Calculated properties

Crystal; Case; Theory; Remark; Result
In-Ga-O in the amorphous phase (In:Ga at. ratio 1:2); "Ga atom (bonded to 5 O; to 4 O without the defect; 3.91 Å from the defect) at interstitial H (charge -1; as H on metal; nearest metals Ga at 1.7 Å, In at 1.9 Å, Ga at 3.0 Å, Ga at 3.3 Å and In at 3.3 Å)"; r2SCAN meta-GGA; "such values missed their lab check; a learned potential made the glass; usually not the lowest form at this charge"; "⁷¹Ga quadrupole coupling constant (C_Q) -21.6 MHz; EFG tensor asymmetry 0.74"
Ga-Zn-O in the amorphous phase (Ga:Zn at. ratio 5:1); "Ga atom (bonded to 4 O; to 5 O without the defect; 2.28 Å from the defect) at an O vacancy (charge 0; the missing O was bonded to 3 Ga; nearest metals Ga at 1.5 Å, Ga at 1.6 Å, Ga at 2.3 Å, Ga at 3.4 Å and Ga at 3.4 Å)"; r2SCAN meta-GGA; "such values missed their lab check; a learned potential made the glass"; "⁷¹Ga quadrupole coupling constant (C_Q) -15.8 MHz; EFG tensor asymmetry 0.67"
amorphous InGaZnO4 generated with a cooling rate of 3 K/ps; "Ga atom (bonded to 4 O; 3.11 Å from the defect) at interstitial H (charge -1; as H on metal; nearest metals In at 1.8 Å, Zn at 2.5 Å, Ga at 2.9 Å, In at 3.1 Å and Ga at 3.1 Å)"; r2SCAN meta-GGA; "such values missed their lab check; a learned potential made the glass; usually not the lowest form at this charge; includes a lasting rearrangement of the glass; the sign means little, as η is near 1"; "⁷¹Ga quadrupole coupling constant (C_Q) -13.1 MHz; EFG tensor asymmetry 0.95"
amorphous In-Ga-Zn-O (In:Ga:Zn = 1:4:1); "Ga atom (bonded to 4 O; 3.19 Å from the defect) at an O vacancy holding one H (charge -1; as H on metal; the missing O was bonded to 2 Ga and 1 Zn; nearest metals Zn at 1.6 Å, Ga at 1.7 Å, Ga at 1.9 Å, Ga at 3.2 Å and Ga at 3.2 Å)"; HSE06 on r²SCAN geometries; "such values missed their lab check; a learned potential made the glass; metals trap two of the electrons, and in HSE06 such forms are almost never as stable as charge +1"; ⁷¹Ga quadrupole coupling constant (C_Q) -13.2 MHz
amorphous Ga-Zn oxide (Ga:Zn = 2:1); Ga atom (bonded to 4 O at 1.80 to 1.88 Å) (the lower in coupling of 2 such), defect-free, quenched sample 4; r²SCAN with semicore states; "such values missed their lab check; a learned potential made the glass"; ⁷¹Ga quadrupole coupling constant (C_Q) -12.0 MHz
amorphous In-Ga-Zn-O (In:Ga:Zn = 5:1:3); "Ga atom (bonded to 5 O; 3.67 Å from the defect) at an O vacancy holding one H (charge -1; as H on metal; the missing O was bonded to 3 In and 1 Zn; nearest metals In at 1.6 Å, In at 2.0 Å, Zn at 2.1 Å, In at 2.7 Å and In at 3.4 Å)"; r2SCAN meta-GGA; "such values missed their lab check; a learned potential made the glass; it may ionize in a larger cell; metals trap two of the electrons, and in HSE06 such forms are almost never as stable as charge +1"; "⁷¹Ga quadrupole coupling constant (C_Q) -24.8 MHz; EFG tensor asymmetry 0.37"
amorphous Ga-Zn oxide (Ga:Zn = 1:2); "Ga atom (bonded to 4 O; 3.89 Å from the defect) at an O vacancy holding two H (charge 0; as two H on metals; the missing O was bonded to 1 Ga and 3 Zn; nearest metals Ga at 1.7 Å, Zn at 2.2 Å, Zn at 2.4 Å, Zn at 2.5 Å and Zn at 3.3 Å)"; LAK on r²SCAN geometries; "such values missed their lab check; a learned potential made the glass; includes a lasting rearrangement of the glass"; ⁷¹Ga quadrupole coupling constant (C_Q) 14.8 MHz
amorphous In-Ga-Zn-O (In:Ga:Zn = 1:3:2); "Ga atom (bonded to 4 O; 3.66 Å from the defect) at an O vacancy holding one H (charge +1; as H on metal; the missing O was bonded to 1 Ga and 3 Zn; nearest metals Zn at 1.9 Å, Zn at 1.9 Å, Ga at 2.4 Å, Zn at 3.0 Å and Ga at 3.4 Å)"; HSE06 on r²SCAN geometries; "such values missed their lab check; a learned potential made the glass"; ⁷¹Ga quadrupole coupling constant (C_Q) -20.6 MHz
amorphous In-Ga-Zn-O (In:Ga:Zn = 2:3:1); "Ga atom (bonded to 4 O; 3.08 Å from the defect) at an O vacancy holding one H (charge -1; as H on metal; the missing O was bonded to 1 In, 2 Ga and 1 Zn; nearest metals In at 1.6 Å, Ga at 2.0 Å, Ga at 2.1 Å, Zn at 2.7 Å and Ga at 3.5 Å)"; LAK on r²SCAN geometries; "such values missed their lab check; a learned potential made the glass; it may ionize in a larger cell; metals trap two of the electrons, and in HSE06 such forms are almost never as stable as charge +1"; ⁷¹Ga quadrupole coupling constant (C_Q) -13.6 MHz
Ga-Zn-O in the amorphous phase (Ga:Zn at. ratio 1:1); "Ga atom (bonded to 4 O; 3.22 Å from the defect) at an O vacancy holding one H (charge +1; as H on metal; the missing O was bonded to 1 Ga and 2 Zn; nearest metals Zn at 1.6 Å, Zn at 1.9 Å, Ga at 2.8 Å, Ga at 3.2 Å and Ga at 3.4 Å)"; HSE06 on r²SCAN geometries; "such values missed their lab check; a learned potential made the glass; includes a lasting rearrangement of the glass"; ⁷¹Ga quadrupole coupling constant (C_Q) 16.2 MHz
amorphous In-Ga-Zn-O (In:Ga:Zn = 3:2:1); "Ga atom (bonded to 4 O and 1 H; to 4 O without the defect; 1.91 Å from the defect) at interstitial H (charge -1; as H on metal; nearest metals In at 1.8 Å, Ga at 1.9 Å, Ga at 2.3 Å, In at 2.6 Å and Ga at 3.7 Å)"; LAK on r²SCAN geometries; "such values missed their lab check; a learned potential made the glass; usually not the lowest form at this charge; includes a lasting rearrangement of the glass"; ⁷¹Ga quadrupole coupling constant (C_Q) -10.0 MHz
In-Ga-O in the amorphous phase (In:Ga at. ratio 2:1); Ga atom (bonded to 5 O at 1.86 to 2.08 Å) (the higher in coupling of 2 such), quenched structure 4, no defects; r²SCAN with semicore states; "such values missed their lab check; a learned potential made the glass"; ⁷¹Ga quadrupole coupling constant (C_Q) -25.8 MHz